First-principles data

hexagonal Nb3Te4(10-10) on rhombohedral LaAlO3(11-20), fit 2 by r2SCAN+rVV10 with HSE06 band edges (remark: this method failed a lab check: a barrier's change between two metals on one substrate) => electron injection barrier 1.11 eV, hole injection barrier 4.13 eV
hexagonal MoP(0001) on cubic Li2O(111) by r2SCAN+rVV10 with HSE06 band edges (remark: this method failed a lab check: a barrier's change between two metals on one substrate) => electron injection barrier 2.26 eV, hole injection barrier 4.40 eV
Ge(110)–ScGe interface by r2SCAN with HSE06 band edges => electron injection barrier 0.597 eV, hole injection barrier 0.0553 eV
AlGaAs2(110)–Pb interface by r2SCAN with HSE06 band edges (remark: this method failed a lab check: a barrier's change between two contacts on one III–V crystal; this method failed a lab check: a barrier's change between two nitrides or other such compounds on Si or Ge) => electron injection barrier 1.16 eV, hole injection barrier 0.575 eV
orthorhombic LaRh(010) on tetragonal AgGaSe2(110) by r2SCAN+rVV10 with HSE06 band edges (remark: this method failed a lab check: a barrier's change between two metals on one substrate) => electron injection barrier 0.0737 eV, hole injection barrier 1.31 eV
hexagonal MoN(11-20) on hexagonal MoS2(0001) by r2SCAN+rVV10 with HSE06 band edges (remark: this method failed a lab check: a barrier's change between two metals on one substrate) => electron injection barrier 0.447 eV, hole injection barrier 1.00 eV
monolayer MoSi2N4/Re(0001) interface by r2SCAN+rVV10 with HSE06 band edges (remark: this method failed a lab check: a barrier's change between two contacts, against spectra) => electron injection barrier 0.313 eV, hole injection barrier 2.06 eV
cubic ScPd3(110) on orthorhombic PrScO3(100) by r2SCAN+rVV10 with HSE06 band edges (remark: this method failed a lab check: a barrier's change between two metals on one substrate; 4f levels left out) => electron injection barrier 2.47 eV, hole injection barrier 3.60 eV